Simulation summary

| Crystal | Symmetry | Case | Method | Remark | Electron effective mass [electron masses] |
|---|---|---|---|---|---|
| monoclinic ordered CdS₀.₁₂₅Se₀.₈₇₅ | Pm | - | DFT (PBE) | - | 0.08 |
| orthorhombic Ca₃AsSb | Pmm2 | +1% biaxial strain in the (001) plane | DFT (PBE) | doubtful | 0.77 |
| trigonal Na₆S₅O | P31m | +1.2% biaxial strain in the (0001) plane | DFT (PBEsol) | - | 0.34 |
| monoclinic ordered W₀.₂₅Mo₀.₇₅S₁.₅Se₀.₅ | Pm | - | PBE+D3(BJ) | doubtful | 0.67 |
| Ba3ZrTi2O9 | Pmm2 | at 16 GPa | RPBE | - | 0.79 |
| rhombohedral NaCu₃O₂ | R3̄m | at 2.5 GPa | PBE+D3(BJ) | - | 2.44 |
| TeSe2 | P43212 | - | AM05 | - | 0.23 |
| orthorhombic ordered Ba₀.₅Ca₀.₅Hf₀.₅Zr₀.₅O₃ | Pmmm | on the lattice of BaPbHfZrO6 | DFT (PBE) | - | 0.51 |
| tetragonal SrFBr | P4/nmm | on the lattice of SrFCl | WC | - | 0.46 |
| rhombohedral KCrSSe | R3m | - | DFT (PBE) | - | 0.47 |
| GeSi2O6 | C222 | +3.6% biaxial strain in the (100) plane | DFT (PBEsol) | - | 0.53 |
| Cu3TeS3Cl | R3m | - | WC | - | 0.57 |
| Hf2ZrTiS8 | P2/m | - | DFT-LDA | doubtful: the gap is so narrow that the bands may be inverted | 0.58 |
| rhombohedral K₅CuSb₂ | R3̄m | +2.4% biaxial strain in the (0001) plane, other dimensions held | DFT-LDA | - | 0.17 |
| Cs3BrI2 | C2/m | at 6 GPa | DFT (PBEsol) | - | 0.42 |
| LaLuAl2O6 | P-3m1 | +2.25% biaxial strain in the (11-20) plane, other dimensions held | r2SCAN meta-GGA | - | 0.39 |